Calculations on Sn on Ga's site next to a vacancy of Ga in zinc-blende GaAs (F-43m) (charge -1, spin 1/2, about C1 symmetry, nucleus: As with 4 Ga at 2.45 to 2.48 Å, 4.07 Å from the atom with the most spin, the higher in isotropic coupling's size of 2 such) with PBEsol on HSE06 geometries (remark: probably depends on the cell's size; sensitive to the k-mesh) yield a quadrupole coupling constant e²qQ/h of ⁷⁵As of 8.36 MHz and an integrated spin magnetization in the atom's Voronoi volume of 0.043 electrons.